DFT results

A defect pair of As on the Ga site and a substitutional B impurity at the Ga site in ZB gallium arsenide (charge +1, spin 1/2, about Cs symmetry, nucleus: Ga with 4 As at 2.45 to 2.46 Å, 10.52 Å from the atom with the most spin) was studied in r2SCAN on HSE06 geometries (remark: the isotropic part lacks core polarization; in a test radical the isotropic part was over 25% off the all-electron value), where its isotropic hyperfine parameter a(⁶⁹Ga) equals 49.4 MHz and its ⁶⁹Ga anisotropic hyperfine parameter b (A∥ = a + 2b) equals 2.21 MHz. Within DFT-PBEsol, a (30-31) slab of Co (cobalt) (space group P63/mmc) (unreconstructed, terrace ending in a close pair of planes, vicinal to (10-10), lowest-energy edge termination in PBEsol, whose least coordinated atom is Co with 8 neighbours) (remark: not checked against measurements) is found to have a surface energy γ of 2.8 J/m2. When Co (phase not stated) is measured, the mean surface energy is 1.95 J/m² (at melting point). CH3O/Ru(0001) precovered with dmpd at a density of 1.3 nm⁻² (1.59 nm² cell, dmpd: 2,4-dimethylpentadienyl) was studied in RPBE//rev-vdW-DF2 (remark: the same calculation in rev-vdW-DF2 missed its lab check on clean surfaces), where its formation energy w.r.t. CH4(g) + H2O(g) + H2(g) equals 1.33 eV. Within DFT-HSE06, a defect pair of a substitutional Hf impurity at the Al site and a vacancy on the O sublattice in θ-alumina (space group C2/m) (in its lowest form at each charge) (remark: the supercell may bias an open shell's anisotropy; not checked against measurements) is found to have a slope of the defect formation energy versus biaxial strain in the (001) plane (tensile positive) for charge state 0 of -162 meV/% and a strain derivative of the defect formation energy under uniaxial tension along [100], charge state 0 of -8 meV/%. Within LAK on r2SCAN geometries, SnO2 (P42/mnm) with Se on 3.12% of the O sites (1.7×10²¹ cm⁻³) (periodic array of neutral dopants, at the undoped r2SCAN lattice, site symmetry m, no spin-orbit coupling) (remark: not checked against measurements; another form is close in energy, and other methods may prefer it) is found to have a theoretical band centre of the Se p gap band above the VBM of 0.75 eV, a theoretical Se-p impurity band bottom relative to EV of 0.72 eV, a theoretical top of the selenium p in-gap level with respect to the valence-band top of 0.79 eV, an electron filling of the selenium p level in the bandgap of 100 % and a Se character of the Se p-like in-gap state of 45 %. Within PBEsol on HSE06 geometries, a defect pair of a substitutional Sc impurity at the Zr site and H at an interstitial site in monoclinic zirconia (space group P21/c) (charge -1, spin 1/2, about C1 symmetry, nucleus: Zr with 7 O at 2.13 to 2.26 Å, with the most spin) (remark: this charge is never the stable one) is found to have an atomic spin population (Voronoi partitioning) of 0.248 electrons. Within r2SCAN + one-dimensional multiphonon theory with HSE06 coupling, a defect pair of a substitutional Fe impurity at the Ga site and a substitutional In impurity at the Ga site in wurtzite gallium nitride (net spin 4 μB at charge +1 and 5 μB at charge 0) (remark: such values missed their lab check badly, and real capture can be far faster) is found to have a hole capture cross-section σp at room temperature via direct multiphonon emission, defect charge q = 0 before capture of 4.7e-15 cm². Within r2SCAN+rVV10 on rev-vdW-DF2 geometries, an ordered monolayer of the amine C6H7N (R-NH2 → RNH2*, R = phenyl) on clean Re(0001) (4.36 molecules per nm², 2 per cell) (remark: not checked against measurements; not every molecule is bonded to the surface) is found to have a per-molecule reaction energy ΔEr (from the uncoated surface and gaseous reactant, ΔEr < 0 favorable) of -1.24 eV. Within r2SCAN-D4/SMD//B3LYP-D4 with 12 explicit outer waters, the aqueous equilibrium [As(C6H4O2)(OH)] ⇌ [AsO(C6H4O2)]⁻ + H⁺ (ligand, in any protonation state: catecholate) (remark: the same calculation in ωB97M-V/SMD missed its lab check; the method's mean absolute error on like measurements is 2.6 log units) is found to have an acidity constant pK_a at 25 °C of 3.6. The etch step (*O)3SiF + HF(g) + iPrOH(g) → (*O)2SiF2 + *OH + CH3(CH(CH3)(OH))(g) (HF breaking the Si-O back bond, with iPrOH as the proton's relay) on a-SiO2 with 4.1 surface OH sites per nm² (at the Si that starts bonded to F at 1.58, O at 1.60, O at 1.61 and O at 1.63 Å, whose 1.61 Å bond breaks, 1.45 nm² cell) was studied in rev-vdW-DF2//r2SCAN+rVV10 (remark: not checked against measurements; one patch of a glass that a learned potential made; one site of one small amorphous model; the reference surface relaxed to a lower form; the surface is metastable, as it has a lower form), where its pre-reaction coadsorption energy of the two molecules (negative values indicate binding) equals -1.45 eV. CCHCHCHC(ads) → CCHCHCC(ads) + H(ads) on Al-terminated D023-ZrAl3(110) was studied in RPBE//rev-vdW-DF2 (remark: not checked against measurements), where its reaction energy at infinite separation of the adsorbed species equals 0.32 eV. Within r2SCAN+rVV10, polar orthorhombic HfO2 (space group Pca2_1) with 6.25% of the cations replaced by Y and 3.12% of the anions replaced by H (stress-free, one quasi-random Hf30Y2O62H2 cell) is found to have a mean Bader charge on Y atoms of 2.23 e, a mean Bader charge on Hf atoms of 2.73 e, a mean Bader charge on O atoms of -1.37 e and a mean Bader charge on H atoms of -0.66 e. A substitutional P impurity at the O site in ZrSiO4 (zirconium silicate) (space group I41/amd) was studied in DFT-HSE06 (remark: not checked against measurements), where its luminescence band width at room temperature for capture of a hole by the defect with charge -1 equals 0.63 eV. The ligand transfer O* + SiF4 → O-SiF3* + F*, which hands F to a top Hf atom (originally bonded to 6 O) on clean (-111) facet of m-HfO2 (1.31 nm² cell) was studied in ωB97M-V//r2SCAN+rVV10 (remark: not checked against measurements), where its adsorption energy before reaction (negative if bound) equals -2.14 eV, its energy change from the separated reactants to the product equals -2.08 eV and its minimum ΔE_rxn over the sites sampled (separated reactants → product) equals -2.24 eV. Within r2SCAN+rVV10, supported Pd_3 cluster on bare β-phase Si3N4(0001) (lowest flat-lying form) (remark: the surface is metastable, as it has a lower form) is found to have a shortest Pd-Pd bond length in the cluster of 2.62 Å, a nearest-neighbour distance to surface N of 2.02 Å, a sum of the Bader charges of the cluster atoms of -0.39 e, a net spin magnetization of the cluster by Hirshfeld partitioning of 0.0 Bohr magnetons and an E_adh, frozen free-cluster reference (positive = bound) of 10.24 eV. Within dielectric-dependent range-separated hybrid r2SCAN, free-standing GaTe monolayer with an Cl adatom is found to have an upper end of the range of stable charges of 1 e and a q_min (stable charge states) of -1 e. polar orthorhombic (Pca21) Hf0.5Zr0.5O2 with Tb on 6.25% of the cation sites and compensating vacancies on 1.56% of the O sites (stress-free, one quasi-random Hf15Zr15Tb2O63 cell, uniform polarization reversal through the tetragonal structure) was studied in HSE06 on r2SCAN+rVV10 geometries (remark: not checked against measurements), where its energy barrier for polarization reversal equals 46.9 meV per formula unit. La,V co-doped antipolar orthorhombic Pbca HfO2 with 9.38% La and 9.38% V on the cation sites (stress-free, one quasi-random Hf26La3V3O64 cell) was studied in DFT (LDA) (remark: not checked against measurements), where its pseudocubic short-axis length equals 4.978 Å, its intermediate-length cell edge in the pseudocubic setting equals 5.033 Å and its pseudocubic long-axis length equals 5.189 Å. An O atom (bonded to 4 In at 2.06 to 2.37 Å) in a-In2O3 (defect-free, quenched sample 6) was studied in DFT-r2SCAN (remark: such values missed their lab check; a learned potential made the glass), where its ¹⁷O QCC (C_Q) equals 2.14 MHz and its quadrupolar asymmetry equals 0.69. a shorted capacitor of wurtzite AlN (0001) on Pt(111) and under Ti-ended TiN(111) (8 cation planes thick, fcc Pt and rock-salt TiN strained to fit the film, abrupt single-domain model, polarized toward the top interface) was studied in r2SCAN+rVV10 (remark: not checked against measurements), where its mean out-of-plane polar cation–anion displacement δz in the bulk crystal equals 0.59 Å. Within r2SCAN on HSE06 geometries, Ge on Ga's site next to Ti on Ga's site in β-Ga2O3 (space group C2/m) (charge +1, spin 1/2, on the Ga site with 4 O at a mean 1.84 Å and the Ga site with 6 O at a mean 2.00 Å, about C1 symmetry, nucleus: Ga with 4 O at 1.83 to 1.87 Å, 3.43 Å from the atom with the most spin) (remark: rough, as it's sensitive to the k-mesh; the isotropic part lacks core polarization; in a test radical the isotropic part was over 25% off the all-electron value) is found to have an isotropic hyperfine parameter a(⁶⁹Ga) of 13.1 MHz and a ⁶⁹Ga anisotropic hyperfine parameter b (A∥ = a + 2b) of 0.61 MHz. A surface N atom (bonded to 3 Al, and to Ru of the adsorbate; level with the adsorbate-free surface's top heavy atom; one of 2 alike) beside adsorbed RuCp2 (with a ligand detached from its metal) on bare AlN(10-10) surface (coverage 1.08 per nm²) was studied in r2SCAN ΔSCF on r2SCAN+rVV10 geometries (remark: its lab check passed, but had no case like this; partly dissociated, with a bond stretched by over 18%), where its N 1s CLS relative to the substrate component equals -0.32 eV, its initial-state contribution to the N 1s core-level shift relative to the substrate peak equals 0.01 eV and its final-state term of ΔEB(N 1s) relative to the substrate peak equals -0.33 eV. A Ga atom (with a share of the trapped electrons; neighbours O at 1.87, 1.89 and 1.89 Å; nearest metal Ga at 2.40 Å; 3.89 Å from the defect) at interstitial H (charge -1; as a hydroxyl; nearest metals Ga at 2.6 Å, In at 2.6 Å, In at 2.6 Å, Ga at 3.1 Å and In at 3.2 Å) in amorphous In-Ga-O with In:Ga = 1:1 was studied in HSE06 ΔSCF on r2SCAN geometries (remark: not checked against measurements; a learned potential made the glass; it may ionize in a larger cell; metals trap two of the electrons, and in HSE06 such forms are almost never as stable as charge +1; includes a lasting rearrangement of the glass; without the cell's charged background, about 0.2 eV higher per unit of positive charge), where its Ga 2p core-level binding energy shift relative to the Ga average in the defect-free film equals -1.05 eV. F at an interstitial site in VC (vanadium carbide) (space group Fm-3m) (F takes a site of C and pushes that atom out, under 1 bar each of HF and H2, if no compound forms) was studied in RPBE on rescaled r2SCAN geometries (remark: not checked against measurements; run without spin, though r2SCAN would give the crystal moments), where its common logarithm of the equilibrium F-to-host atom ratio in solid solution at 100 °C equals -42.9, its common logarithm of the equilibrium F-to-host atom ratio in solid solution at 400 °C equals -25.5 and its common logarithm of the equilibrium F-to-host atom ratio in solid solution at 800 °C equals -17.3.